Simulation summary

crystal	space group	method	remark	result
CaCo₂Si₃	Cmcm	r²SCAN	-	shear modulus 77 GPa; Young's modulus 197 GPa
LiCu₂F₅	Cmcm	r²SCAN	-	formation energy -2.12 eV per atom
NbP	I41md	r²SCAN	-	magnetic moment 0.00 μB per atom
Hg8Cd7NbTe8Se8	P1	r²SCAN+rVV10	the magnetic order is undecided	magnetic moment 0.07 μB per atom